Calculated properties

Task: estimate the DFT (r2SCAN) result for Nb$_{5}$Ru$_{6}$In (space group No. 10).
Answer: ε$_{2}$ at 0.5 eV excluding the intraband (Drude) term 83, ε$_{2}$ at 0.75 eV excluding the intraband (Drude) term 55, ε$_{2}$ at 1 eV excluding the intraband (Drude) term 39, ε$_{2}$ at 1.25 eV excluding the intraband (Drude) term 34, ε$_{2}$ at 1.5 eV excluding the intraband (Drude) term 32 and ε$_{2}$ at 2 eV excluding the intraband (Drude) term 33